BeCd3SeTe3 (Amm2) by PET-MAD-S 1.6 (machine-learned potential) => enthalpy of formation -0.58 eV atom⁻¹
In5LiLa (P4/mmm) by BEEF-vdW => enthalpy of formation -0.32 eV atom⁻¹